Measurements on Al2O3 (phase not stated) find an electron affinity of 1.92 eV. With PBE+D3, we obtain for the (001) facet of θ-aluminum(III) oxide [C2/m, #12] (21.9 Å thick film) an electron affinity of 3.72 eV. With HSE03, we obtain for a sheet of diarsenic triselenide (As2Se3) [C2/m, #12] (N = 2 layers) an electron affinity of 4.35 eV.